Calculated properties

With HSE06, we obtain for Rb2TeO3 in P321, trigonal ((0001) in-plane biaxial strain of -0.75%) (remark: without LO-TO splitting) a highest zone-center phonon frequency of 792 cm-1.
Calculations on InAl4NPAs3 in Cm, monoclinic with PBEsol yield a calculated smallest direct gap of 0.667 eV.
Calculations on ZnCd3S2Te2 in R3m, rhombohedral with HSE06 yield a calculated band gap of 0.94 eV.
Calculations on LuCo2BGe in I4mm (on the lattice of LaCo2BGe) with r²SCAN yield a resistivity from phonons at 300 K (in the basal plane) of 49.66 μΩ cm, a resistivity from phonons at 300 K (along c) of 27.08 μΩ cm, an electron-phonon coupling constant λ of 0.430 and an electrons' mean free path at 300 K of 4.050 nm.